compound; case; method; HOMO energy [eV]; LUMO energy (may be a diffuse state) [eV]; continuum solvation energy [kJ/mol]; dipole moment [D]
neutral complex [Ba(OH)2(H2O)6] in water; distorted square antiprismatic, singlet; ωB97M-V/SMD//B3LYP-D4 with no outer waters; -10.006; 0.360; -170.5; 13.13